Calculated properties

- beta-triniobium octachloride [R$\bar{3}$m, #166]: r²SCAN+rVV10 DOS effective mass m$_d$* of the conduction band 10 mₑ, effective conduction band density of states (300 K) 7.9e+20 cm^-3, E(next same-spin CB) − E(lowest CB) 0.27 eV, hole effective mass 4.0 mₑ, density of states effective mass of holes 3.2 mₑ, effective density of states at the valence band edge at 300 K 1.4e+20 cm^-3
- FrNa$_2$TaSe$_4$ [I$\bar{4}$2m, #121]: r²SCAN+rVV10 DOS effective mass m$_d$* of the conduction band 1.0 mₑ, effective conduction band density of states (300 K) 2.7e+19 cm^-3, energy separation to the next conduction band 0.17 eV, hole effective mass 2.1 mₑ, density of states effective mass of holes 5.9 mₑ, effective density of states at the valence band edge at 300 K 3.6e+20 cm^-3